Computed values

Calculations on BaRhZn₂Ga (space group P4/mmm) with r²SCAN yield a NN Rh–Ga separation of 2.38 Å, a NN Rh–Zn separation of 2.45 Å and a NN Ba–Zn separation of 3.41 Å. With r²SCAN, we obtain for La₃Cu₄Sn₂Ge₂ (space group Immm) an average volume per atom of 21.2 Å^3/atom. Calculations on orthorhombic NH₄BF₄ with r2SCAN+rVV10 yield a single-crystal elastic constant C11 of 32.9 GPa, a single-crystal elastic constant C12 of 27.0 GPa, a single-crystal elastic constant C13 of 14.0 GPa, a single-crystal elastic constant C22 of 36.8 GPa, a single-crystal elastic constant C23 of 15.0 GPa and a single-crystal elastic constant C33 of 45.9 GPa. Calculations on TiVB₃ (space group Cmcm) with r²SCAN (remark: metallic, and in good metals electrons carry most of the heat) yield a Pugh ratio (K/G) of 1.06, a speed of sound (longitudinal) of 11.1 km s⁻¹, a transverse sound velocity of 7.15 km s⁻¹, a mean acoustic wave velocity of 7.85 km s⁻¹, a T_Debye of 1137 K and a minimum lattice thermal conductivity κ_min of 3.3 W m⁻¹ K⁻¹. With r²SCAN, we obtain for Cu3FeSe4 (space group P-43m) a NN Fe–Se separation of 2.38 Å and a NN Cu–Se separation of 2.39 Å. With r²SCAN, we obtain for Na4Cr2O8·3H2O (space group Fdd2) an electron effective mass of 21.00 m_e. Calculations on BaSr₂BiN (space group P4/mmm) with r2SCAN+rVV10 yield a real dielectric function ε_1(633 nm) of 10 and an imaginary part of the dielectric function at 633 nm of 6.0. With r²SCAN, we obtain for TiAlB₄ (space group Immm) an elastic shear modulus of 192 GPa, a modulus of elasticity of 449 GPa, a Poisson's ratio σ of 0.17, a ρ of 3.85 g/cm^3, a K of 218 GPa and a universal anisotropy index A^U of 0.38. Calculations on Cr₃Ni₁₂Cu (space group P4/mmm) with r²SCAN yield an E_form of 0.03 eV/atom. With r2SCAN+rVV10, we obtain for C5H4INO (space group Pna21) an energy separation between the two highest valence bands of 0.00 eV. With r²SCAN, we obtain for Gd₃CCl₃ (space group I4₁32) a spectral reflectance R(λ) at 450 nm of 19 %, a spectral reflectance R(λ) at 550 nm of 19 %, a spectral reflectance R(λ) at 633 nm of 21 % and a spectral reflectance R(λ) at 650 nm of 23 %. With r2SCAN+rVV10, we obtain for LaYSe₂ (space group R-3m) an imaginary dielectric function ε_2 (interband only) at 3 eV of 1.4 and an imaginary dielectric function ε_2 (interband only) at 5 eV of 6.1.